CaV$_{2}$O$_{6}$ (calcium metavanadate) (C2/m) (T = 300 K) was studied in r²SCAN, where its ω at 50% κ$_{ph}$ accumulation (100 nm grains) equals 138 cm^-1 and its ω at 90% κ$_{ph}$ accumulation (100 nm grains) equals 561 cm^-1.
Within r²SCAN, LaTaON$_{2}$ (lanthanum tantalum oxynitride) (Pmc2$_{1}$) is found to have a √⟨u_a²⟩ of La at 298 K of 0.066 Å, a square root of the b-axis mean-square displacement of La at 298 K of 0.083 Å, a 298 K rms displacement ⟨u_c²⟩^(1/2) of lanthanum atoms of 0.081 Å, a √⟨u_a²⟩ of Ta at 298 K of 0.062 Å, a square root of the b-axis mean-square displacement of Ta at 298 K of 0.053 Å and a 298 K rms displacement ⟨u_c²⟩^(1/2) of tantalum atoms of 0.054 Å.
Within r²SCAN, terbium nickel silicide (TbNi₄Si) (Cmmm, no. 65) is found to have an axial strain ε$_{a}$ (%) at a volume strain of 1% of 0.41, an axial strain ε$_{b}$ (%) at a volume strain of 1% of 0.34 and a Δc/c (%) per 1% ΔV/V of 0.24.
Within r²SCAN, TaPd (P4/nmm) is found to have a volume per atom of 16 Å3/atom.
Within HSE06+SOC, HgAsP (R3m) is found to have a σ/τ (undoped, 600 K) of 0.017 ×10¹⁸ per Ω m s and a σ/τ (undoped, 900 K) of 0.30 ×10¹⁸ per Ω m s.
Within r2SCAN and r2SCAN+rVV10, ZrP$_{2}$Se$_{6}$ (R3) is found to have an ordinary refractive index of 2.908 and a n (E ∥ c) of 2.341.
Ba$_{3}$Mn$_{2}$O$_{8}$ (barium manganate(V)) (R$\bar{3}$m) (T = 300 K) was studied in r2SCAN+U, where its intragrain lattice thermal conductivity along a for a grain size of 100 nm equals 0.86 W/(m K), its b-axis lattice thermal conductivity of a single 100 nm grain equals 0.86 W/(m K) and its lattice thermal conductivity κ$_{L}$ of an individual 100 nm crystallite along the c axis equals 1.0 W/(m K).
Within r²SCAN, high-temperature Ba$_{3}$Y(BO$_{3}$)$_{3}$ (T = 300 K) is found to have an ω at 50% κ$_{ph}$ accumulation (100 nm grains) of 46 cm^-1 and an ω at 90% κ$_{ph}$ accumulation (100 nm grains) of 159 cm^-1.